TlCu2InCl6 (space group R-3) by DFT-LDA => formation energy -0.9 eV atom⁻¹
Sn2Cu2Pd (space group P-6m2, hexagonal) by HSE06 hybrid DFT (remark: doubtful: it includes the strain energy of another functional's geometry) => formation energy -0.2 eV atom⁻¹
IrTa3 (space group Pm-3n, cubic) by HSE06 hybrid DFT (remark: doubtful: it includes the strain energy of another functional's geometry) => formation energy -0.6 eV atom⁻¹
Ir2TaZr5 (space group P-4m2, tetragonal) by DFT-LDA (remark: doubtful: it includes the strain energy of another functional's geometry) => formation energy -0.4 eV atom⁻¹
PbCa3Te2Br4 (space group Pm, monoclinic) by r2SCAN meta-GGA (remark: doubtful: it includes the strain energy of another functional's geometry) => formation energy -1.9 eV atom⁻¹
BaCaZnTe3 (space group Cmcm) by PET-OMat-S (machine-learned potential) => formation energy -1.3 eV atom⁻¹
Sc3AgGa2 (space group P4/mmm) by DFT (PBEsol) => formation energy -0.5 eV atom⁻¹
HfZr3CN3 (space group Pm-3m) by DFT (PBEsol) => formation energy -1.7 eV atom⁻¹
RbIrSe2 (space group R3m) by LAK (remark: doubtful: it includes the strain energy of another functional's geometry) => formation energy -0.7 eV atom⁻¹
half-Heusler SnAlLi by MS2 => formation energy -0.2 eV atom⁻¹
In3BN4 (space group P-43m, cubic) by SevenNet-0 (machine-learned potential) => formation energy 0.0 eV atom⁻¹
CuAgMg (space group P4/nmm, tetragonal) by DFT (PBEsol) (remark: doubtful: it relaxed to a cell whose proportions differ from the given one's by over 8%) => formation energy -0.1 eV atom⁻¹
tristrontium diphosphide (Sr3P2) (space group C2/m, monoclinic) by DFT (PBEsol) => formation energy -1.1 eV atom⁻¹; vs experiment: Sr3P2 (phase not stated): formation enthalpy = -160.03 kcal/mol (298 K)
ScAsS3Se (space group P1) by SevenNet-l3i5 (machine-learned potential) => formation energy -0.6 eV atom⁻¹
Al2Pt5Y (space group I4/mmm, tetragonal) by DFT (PBEsol) => formation energy -1.1 eV atom⁻¹
Pb3HgS2Te2 (space group P3m1) by optB88-vdW (remark: doubtful: it includes the strain energy of another functional's geometry) => formation energy -0.3 eV atom⁻¹
Gd3RhZn2 (space group P4/mmm) by DFT (PBEsol) => formation energy -0.5 eV atom⁻¹
Zn4Hf4Bi3Sb (space group I4mm) by BEEF-vdW (remark: doubtful: it includes the strain energy of another functional's geometry) => formation energy -0.2 eV atom⁻¹
Zn2BaP2 (space group I4/mmm, tetragonal) by optB88-vdW => formation energy -0.7 eV atom⁻¹
Hg2AlBiO6 (space group R3) by MACE-MPA-0 (machine-learned potential) => formation energy -1.2 eV atom⁻¹
Tl2ZnSe4 (space group I-42m, tetragonal) by r2SCAN meta-GGA => formation energy -0.4 eV atom⁻¹
Pd5In (space group P-62m) by MACE-MPA-0 (machine-learned potential) => formation energy -0.3 eV atom⁻¹
Sn3Ge3S2Se2Te2 (space group Cm, monoclinic) by DFT (PBEsol) => formation energy -0.3 eV atom⁻¹
CsRbAu2Br2F4 (space group Cm) by PET-MAD-S 1.6 (machine-learned potential) => formation energy -1.7 eV atom⁻¹